Computed values

Th2CoAu [P2_1/m] | r2SCAN | permittivity at 633 nm (ε1): -5.2 | permittivity at 633 nm (ε2): 24
ScMg2Hf [P4mm] | r2SCAN | permittivity at 633 nm (ε1): -3.1 | permittivity at 633 nm (ε2): 25
Sr2Ir2Al3 [C2/m] | r2SCAN | permittivity at 633 nm (ε1): -3.2 | permittivity at 633 nm (ε2): 9.9
Mg3Pt12In [P4/mmm] | r2SCAN | permittivity at 633 nm (ε1): -2.6 | permittivity at 633 nm (ε2): 33
ZrRhGa [Pnma] | r2SCAN | permittivity at 633 nm (ε1): 2.5 | permittivity at 633 nm (ε2): 21
Y8PTe3Se3 [R-3m] | r2SCAN+rVV10 | permittivity at 633 nm (ε1): -2.7 | permittivity at 633 nm (ε2): 9.5
TlCa3I8 [R-3m] | r2SCAN+rVV10 | permittivity at 633 nm (ε1): 3.0 | permittivity at 633 nm (ε2): 1.7
Sc4Ni2IrCu [R-3m] | r2SCAN | permittivity at 633 nm (ε1): -2.7 | permittivity at 633 nm (ε2): 8.8
MnFe3Al4 [P4/mmm] | r2SCAN | permittivity at 633 nm (ε1): 0.01 | permittivity at 633 nm (ε2): 19
Y2Ga9Al [P4/mmm] | r2SCAN | permittivity at 633 nm (ε1): -31 | permittivity at 633 nm (ε2): 35
HfPdAs [P-62m] | r2SCAN | permittivity at 633 nm (ε1): 5.8 | permittivity at 633 nm (ε2): 15
CaRh2Ga [P6_3/mmc] | r2SCAN | permittivity at 633 nm (ε1): -10 | permittivity at 633 nm (ε2): 19